Calculated properties

formula & space group & case & functional & remark & average change in bond distances from the unrelaxed bulk cut to the optimized geometry [%] & maximum transverse internuclear separation d_max in the wire [Å] \\
\hline
RuAl (ruthenium aluminide) & Pm-3m, no. 221 & freestanding [111]-oriented nanowire, 0.96 nm in diameter,, 28 atoms per repeat, as Al14Ru14 & DFT (r2SCAN) & magnetic here, unlike the bulk, perhaps spuriously & -1.5 & 8.5 \\